Calculated properties

## Pt2Co5Ni3 (P3m1), external pressure of 5 GPa
BEEF-vdW results
electronic DOS in a window of about ±0.2 eV centered on the Fermi energy: 1.118 states/eV per atom
DOS spin polarization near EF: -71.75 %
max. atomic spin moment ms: 1.880 Bohr magnetons

## Ga5H9 (I4mm), external pressure of 2 GPa
r²SCAN+D4 results
median optical excitation energy: 5.063 eV

## MgIn2 (I4/mmm), +3% uniaxial deformation along [110]
PBEsol results
remark: without LO-TO splitting
top zone-centre optical mode: 183 cm⁻¹

## MgAg2SnTe3Se (Amm2), ordering with Cm symmetry, 42% of pairs unlike
PET-OMat-S (machine-learned potential) results
V/N: 32.8 Å^3/atom